DFT results

La$_{12}$AlSi$_{5}$ [Immm, #71] | r2SCAN | average La Bader charge 0.85 e | average Al Bader charge -2.01 e | average Si Bader charge -1.65 e
VAsO$_{4}$ [Pnna, #52] | r2SCAN | electron DOS mass m$_{de}$ 3.8 mₑ | effective density of states in the conduction band at 300 K 1.8e+20 cm⁻³ | energy distance from the lowest conduction band to the next 0.00 eV | valence-band hole effective mass 2.6 mₑ | valence band DOS mass 4.3 mₑ | valence band effective density of states N$_{v}$ at 300 K 2.2e+20 cm⁻³
RuTeSe [P2$_{1}$/c, #14] | r²SCAN+SOC | valence-band spin splitting 0.00 meV | VB spin-splitting coefficient α 0.00 eV Å | conduction-band spin splitting Δ$_{c}$ 0.00 meV | CB spin-splitting coefficient α 0.00 eV Å
RaGeTeO$_{6}$ [P$\bar{6}$c2, #188] | r2SCAN | n(Ge 4s) per atom summed over filled states 0.6 | Ge 4s-band center vs. VBM (occupied states) -7.08 eV | n(Ge 4p) per atom summed over filled states 0.9 | Ge 4p-band center vs. VBM (occupied states) -3.98 eV | n(Te 5s) per atom summed over filled states 0.7 | Te 5s-band center vs. VBM (occupied states) -9.16 eV